First-principles data

[BEEF-vdW on rev-vdW-DF2 geometries] bare Pt(111), ordered monolayer of the alkyne C10H18 (R-C≡CH → RCC* + ½ H2, R = octyl) (remark: not checked against measurements; a small difference, which magnifies errors): reaction energy per added molecule (on going from 3.75 to 4.28 per nm², negative if favourable) = -0.4 eV, reaction energy per added molecule (on going from 4.28 to 5.00 per nm², negative if favourable) = -0.4 eV